Simulation summary

Within r2SCAN shifted to the HSE06 gap, BaInTaO5 in C2/c is found to have a threshold energy for direct absorption of 1 per micrometer of 4.71 eV, a calculated offset of the absorption onset above the band gap of 0.43 eV, a threshold energy for direct absorption of 10 per micrometer of 5.30 eV, an absorption coefficient at 589 nm from direct transitions of 0.00 per μm and a theoretical maximum power conversion efficiency of a 0.5 μm thick solar cell from direct absorption of 0.0 %.